DFT results

PBEsol+SOC run on monoclinic KNaIn2I3Br (space group Pm) (remark: doubtful: it includes the strain energy of another functional's geometry) finished: mixing energy relative to KNaIn2I4 and KNaIn2Br4 in the P2/m structure = 8.477 meV/atom